Computed values

CuO2 in P42/mnm | rev-vdW-DF2 | density of states N(E) averaged over approximately E_F ± 0.2 eV: 0.974 states/eV per atom | relative energy vs. the Cmcm polymorph: -43.22 meV per atom
RuAu3F7 in Imm2, No. 44 | r2SCAN meta-GGA (remark: doubtful: it includes the strain energy of another functional's geometry) | enthalpy of formation: -1.16 eV atom⁻¹
C18H8N4Te2 in C2/m, No. 12, biaxially strained by +2% in the (001) plane | r²SCAN+D3(BJ) | maximum first-shell N–neighbour separation r_max: 1.364 angstrom | strain component in the direction normal to (001): -0.744 %
CaOF in C2/m, +1.2% biaxial strain in the (001) plane | r2SCAN meta-GGA (remark: doubtful) | harmonic average of the effective mass of holes over crystal directions: 7.515 m₀